DFT results

With r2SCAN-D4//PBE0-D3(BJ), we obtain for the gas-phase reaction Zr(NMe2)3(OPh) → Zr(NMe2)3 + OPh (remark: not checked against measurements) a bond dissociation energy at 298 K (as an enthalpy) of 403.8 kJ mol⁻¹.
With ωB97M-V//PBE0-D3(BJ), we obtain for the gas-phase reaction AlMe2Cl(NHMe2) → AlMe2Cl + HNMe2 (remark: this method missed its lab check) a bond dissociation energy at 298 K (as an enthalpy) of 134.4 kJ mol⁻¹, a G(products) − G(reactants) at 298 K and 1 bar of 83 kJ mol⁻¹, a G(products) − G(reactants) at 500 K and 1 bar of 48 kJ mol⁻¹ and a G(products) − G(reactants) at 700 K and 1 bar of 14 kJ mol⁻¹.
Calculations on the gas-phase reaction SiH(OMe)3 → Si(OMe)3 + H with ωB97M(2)//PBE0-D3(BJ) yield a bond dissociation energy at 298 K (as an enthalpy) of 408.1 kJ mol⁻¹.
Calculations on the gas-phase reaction ReEt(CO)5 → ReEt(CO)4 + CO with PBE0-D3(BJ) (remark: not checked against measurements) yield a bond dissociation energy at 298 K (as an enthalpy) of 127.4 kJ mol⁻¹ and a ΔS(298 K, 1 bar) for the reaction of 135 J/(mol K).